DFT results

At the PET-MAD-S 1.6 (machine-learned potential) level, rubidium hexafluorobromate(V) (RbBrF6) in R-3m, no. 166 shows a volume of 16.4 Å³ per atom.
At the PBEsol level, TaSi2C3 in I-4m2 shows a volume of 11.6 Å³ per atom.
At the r²SCAN+D3(BJ) level, ZnHgBe2Se4 in Cm, no. 8 shows a volume of 21.0 Å³ per atom.
According to r²SCAN+rVV10, Cu5Ni6Ta in P2/m, no. 10 has a volume of 11.3 Å³ per atom.
At the PBEsol level, Ca3STe2 in P-3m1, no. 164 shows a volume of 28.1 Å³ per atom.
At the bond-order (force field) level, Cd6TeSe5 in P1 shows a volume of 25.7 Å³ per atom.
At the PBEsol level, NiBa2Ge in R3m, no. 160 shows a volume of 34.4 Å³ per atom.
At the PBEsol level, GeSi5 in P2_1/m, no. 11 shows a volume of 20.5 Å³ per atom.
At the vdW-DF-C09 level, CrSb3S8 in R-3m, no. 166 shows a volume of 22.0 Å³ per atom.
According to SOGGA, VNbHf2N4 in Cm, no. 8 has a volume of 10.5 Å³ per atom.
According to AM05+U, AgAu2VSe4 in P-42m has a volume of 27.3 Å³ per atom.
According to PET-OMAD-S (machine-learned potential), V8O in P42/mnm has a volume of 12.2 Å³ per atom.